Calculated properties

the reaction Rh(CH2CHCH2)2* → Rh(CH2CHCH2)(CH2CHCH)* + H* on Rh(211) by harmonic transition-state theory on RPBE//rev-vdW-DF2 => log10(k$_{1}$/s⁻¹), forward step, T = 200 °C 8.6, log10(k$_{1}$/s⁻¹), forward step, T = 300 °C 9.4, log10(k$_{1}$/s⁻¹), forward step, T = 400 °C 10.1, 300 °C reverse rate constant per site at unit coverages, log10(k/s⁻¹) 6.9
A-lanthana, interstitial Co (Co$_{i}$), in the lowest-energy configuration along its migration path by DFT-r2SCAN (remark: a rival form or path lies close; not checked against measurements) => relaxation volume in charge state 0 20.8 Å³